DFT results

B2O6ScTl (R-3, #148) by DFT (r2SCAN) => hole mass (in the ab plane) 1.2 m_e, hole mass (along c) 2.5 m_e
BaClF4Tl (C2/m, #12) by DFT (r2SCAN) => hole mass (along a) 14 m_e
O9Ta3Y (P1, #1) by DFT (r2SCAN) => hole mass (at 16° from c) 5.8 m_e, hole mass (at 10° from b) 7.4 m_e, hole mass (at 9° from the normal to the bc plane) 12 m_e
MgSSeZn (P3m1, #156) by DFT (r2SCAN) => hole mass (in the ab plane) 1.2 m_e, hole mass (along c) 3.9 m_e
AgBiNa2 (Cmcm, #63) by r²SCAN+rVV10 => hole mass (along a) 0.35 m_e, hole mass (along c) 0.40 m_e, hole mass (along b) 1.3 m_e
NdRbTe2 (R-3m, #166) by r²SCAN+rVV10 => hole mass (in the ab plane) 0.40 m_e, hole mass (along c) 2.3 m_e
Dy3HoLi4Te8 (R-3m, #166) by r²SCAN+rVV10 => hole mass (in the ab plane) 0.87 m_e, hole mass (along c) 0.34 m_e
Cl8Ge2MnNa (P-1, #2) by r²SCAN+U+rVV10 => hole mass (at 7° from b) 1.1 m_e, hole mass (at 10° from the normal to the bc plane) 3.9 m_e, hole mass (at 12° from c) 7.2 m_e
C6H12BNO6 (C2221) by r²SCAN+rVV10 => hole mass (along c) 5.7 m_e, hole mass (along a) 9.3 m_e, hole mass (along b) 23 m_e
F3FeK2O4S (Pbcn, #60) by r²SCAN+U => hole mass (along b) 10 m_e, hole mass (along c) 12 m_e
CaCu2O14P4 (P-1, #2) by DFT (r2SCAN) => hole mass (at 3° from a) 3.7 m_e, hole mass (at 3° from b) 16 m_e
Li2O7P2Sr (R32, #155) by DFT (r2SCAN) => hole mass (in the ab plane) 16 m_e, hole mass (along c) 1.9 m_e
K2S2 (P63/mmc) by r²SCAN+rVV10 => hole mass (in the ab plane) 2.3 m_e, hole mass (along c) 1.1 m_e
AgH4Na3 (Pmn21, #31) by DFT (r2SCAN) => hole mass (along c) 0.51 m_e, hole mass (along a) 3.4 m_e, hole mass (along b) 5.0 m_e
At2Ca2Te (P-3m1, #164) by r²SCAN+rVV10 => hole mass (in the ab plane) 0.94 m_e, hole mass (along c) 1.0 m_e
CsKS2SiTe (C2/m, #12) by r²SCAN+rVV10 => hole mass (at 12° from the normal to the ab plane) 1.0 m_e, hole mass (along b) 1.3 m_e, hole mass (at 12° from a) 2.3 m_e
GeI2Tm2 (R-3m, #166) by r²SCAN+rVV10 => hole mass (in the ab plane) 0.56 m_e, hole mass (along c) 9.3 m_e
Br6CdRb2Tl2 (C2/m, #12) by r²SCAN+rVV10 => hole mass (along b) 0.83 m_e, hole mass (at 15° from the normal to the ab plane) 0.87 m_e, hole mass (at 15° from a) 1.9 m_e
MoO4Pr (C2/c, #15) by r²SCAN+U => hole mass (at 19° from a) 9.7 m_e, hole mass (along b) 16 m_e, hole mass (at 19° from the normal to the ab plane) 20 m_e
NiPS (Pbcn) by r²SCAN+rVV10 => hole mass (along a) 2.1 m_e, hole mass (along c) 4.6 m_e, hole mass (along b) 13 m_e
AuBrSe (Pnma, #62) by r²SCAN+rVV10 => hole mass (along b) 0.29 m_e, hole mass (along c) 0.57 m_e, hole mass (along a) 0.77 m_e
Cu2O7PV (Cm, #8) by DFT (r2SCAN) => hole mass (at 7° from a) 3.0 m_e, hole mass (at 7° from the normal to the ab plane) 9.8 m_e, hole mass (along b) 26 m_e
Li3AgCl4 (Pmn21) by DFT (r2SCAN) => hole mass (along c) 1.9 m_e, hole mass (along a) 6.8 m_e
Ba5Bi2Si (Pnma, #62) by r²SCAN+rVV10 => hole mass (along b) 0.88 m_e, hole mass (along a) 1.0 m_e, hole mass (along c) 2.8 m_e